Simulation summary

Compound; Symmetry; Functional; Result
hexagonal B2C3Ta4; P-6m2; DFT-r2SCAN; "crystal density 13.66 g/cm³; decomposition energy (negative if stable) 75 meV atom⁻¹; cohesive energy of the solid 8.09 eV atom⁻¹; electronic density of states at the Fermi level N(E_F) 0.29 per eV per atom"
orthorhombic GeS3Sn2; Pmn2_1; r2SCAN+rVV10; "crystal density 4.80 g/cm³; cohesive energy of the solid 3.78 eV atom⁻¹"
trigonal Ag14Br18ILi3; P31m; r2SCAN+D4; "crystal density 5.02 g/cm³; decomposition energy (negative if stable) 92 meV atom⁻¹"
monoclinic CsSc4Se6; P2/m; DFT-PBEsol; "crystal density 4.41 g/cm³; decomposition energy (negative if stable) 21 meV atom⁻¹; electronic density of states at the Fermi level N(E_F) 0.28 per eV per atom"